Simulation summary

Q: What does r2SCAN meta-GGA give for a sheet of Ta3NbS8?
A: The energy of formation is -1.21 eV per atom.

Task: estimate the MACE-MPA-0+D3(BJ) (machine-learned potential) result for a two-dimensional crystal of Bi3SbSeTe5 [Cm] (1L).
Answer: energy of formation -0.15 eV per atom

Task: estimate the DFT (PBEsol) result for GeSi3C3Sn [Cm].
Answer: energy of formation 0.30 eV per atom

Q: What does SevenNet-l3i5 (machine-learned potential) give for lithium silver bismuth oxide (LiAgBi2O6) [R3]?
A: The energy of formation is -0.89 eV per atom.

Q: What does SevenNet-l3i5 (machine-learned potential) give for tantalum sulfide (TaS4) [P4/mcc]?
A: The energy of formation is -0.51 eV per atom.

Task: estimate the DFT (PBEsol) result for KNaBaSnO4 [P-1].
Answer: energy of formation -1.85 eV per atom

Q: What does SevenNet-0 (machine-learned potential) give for SnSiGeO6 [P1]?
A: The energy of formation is -1.95 eV per atom.

Task: estimate the DFT (PBEsol) result for hafnium titanium niobium nitride (HfTiNbN3) [I4mm].
Answer: energy of formation -1.70 eV per atom

Task: estimate the PBE+D3(BJ) result for a two-dimensional crystal of WSSe [P-3m1] (1L).
Answer: energy of formation -0.65 eV per atom

Q: What does r2SCAN meta-GGA give for hexagonal Pd2Ge [P-62m] (remark: doubtful: it includes the strain energy of another functional's geometry)?
A: The energy of formation is -0.53 eV per atom.

Task: estimate the DFT (PBE) result for RuCu4Al10 [R-3m] (remark: doubtful: it includes the strain energy of another functional's geometry).
Answer: energy of formation -0.16 eV per atom

Task: estimate the PBE+D3(BJ) result for WMoTe4 [Pmn21].
Answer: energy of formation -0.18 eV per atom

Q: What does PET-MAD-S 1.6 (machine-learned potential) give for the K-Rb-Au compound KRbAu2 [Fm-3m]?
A: The energy of formation is -0.29 eV per atom.

Q: What does MACE-MPA-0 (machine-learned potential) give for Si2AsP3O14 [P1]?
A: The energy of formation is -2.20 eV per atom.

Q: What does PBE+D3(BJ) give for NaBiAsBr [R3m]?
A: The energy of formation is -0.77 eV per atom.

Q: What does SevenNet-l3i5 (machine-learned potential) give for ZrSiC2 [P6_3mc]?
A: The energy of formation is 0.08 eV per atom.

Task: estimate the r2SCAN meta-GGA result for CsPbBr2Cl [P4/mmm].
Answer: energy of formation -1.64 eV per atom

In experiments on WS2 (P63/mmc), the formation enthalpy is -62 kcal/mol (298 K).
Task: estimate the SevenNet-l3i5 (machine-learned potential) result for 2H-tungsten(IV) sulfide [P6_3/mmc] (remark: doubtful: it includes the strain energy of another functional's geometry).
Answer: energy of formation -0.83 eV per atom

Task: estimate the r2SCAN meta-GGA result for InGa5P5As [P3m1].
Answer: energy of formation -0.46 eV per atom

Task: estimate the PET-OMat-S (machine-learned potential) result for zirconium molybdenum nitride (ZrMoN2) [P-6m2].
Answer: energy of formation -0.90 eV per atom

Task: estimate the DFT (PBEsol) result for InBP2 [R3m].
Answer: energy of formation 0.13 eV per atom

Task: estimate the r2SCAN+rVV10 result for MgSn4GeO6 [Pmm2].
Answer: energy of formation -1.54 eV per atom

Task: estimate the DFT-LDA result for titanium chromium nitride (TiCrN2) [P4/mmm] (remark: doubtful: it includes the strain energy of another functional's geometry).
Answer: energy of formation -1.37 eV per atom

Q: What does DFT (PBE) give for titanium tungsten tin sulfide (TiW2SnS8) [C2/m]?
A: The energy of formation is -0.66 eV per atom.

Task: estimate the DFT-LDA result for scandium orthoaluminate (ScAlO3) [R3c] (remark: doubtful: it includes the strain energy of another functional's geometry).
Answer: energy of formation -3.67 eV per atom

Task: estimate the DFT-LDA result for Pb2SSe [R-3m] (remark: doubtful: it includes the strain energy of another functional's geometry).
Answer: energy of formation -0.53 eV per atom

Q: What does PBE+D3(BJ) give for Ga2AlInAs2BiSb [Pm] (remark: doubtful: it includes the strain energy of another functional's geometry)?
A: The energy of formation is -0.12 eV per atom.

Q: What does PET-OMat-S+D3(BJ) (machine-learned potential) give for a sheet of Hf3S5Se [Cm] (1 layer)?
A: The energy of formation is -1.55 eV per atom.

Q: What does DFT (PBE) give for Hf2CN [P4/mmm] (remark: doubtful: it includes the strain energy of another functional's geometry)?
A: The energy of formation is -1.52 eV per atom.

Q: What does PBE+D3(BJ) give for Mg2Ge2AsP3 [C2] (remark: doubtful: it includes the strain energy of another functional's geometry)?
A: The energy of formation is -0.27 eV per atom.

Q: What does SCAN give for L10 TiGa [P4/mmm] (remark: doubtful: it includes the strain energy of another functional's geometry)?
A: The energy of formation is -0.57 eV per atom.

Q: What does PET-OMat-S (machine-learned potential) give for TaZrTeS3 [Pm] (remark: doubtful: it includes the strain energy of another functional's geometry)?
A: The energy of formation is -1.09 eV per atom.